HSE06@PBE gives tetragonal ZnSr2P2 (I4/mmm, no. 139) a theoretical band gap of 1.21 eV.
Experiment gives InP (cubic (-43m), F-43m) at ambient pressure a band gap of 1.35 eV. HSE06@PBE predicts that zinc-blende InP (F-43m) (at 4 GPa) has a theoretical minimum vertical band gap of 1.678 eV.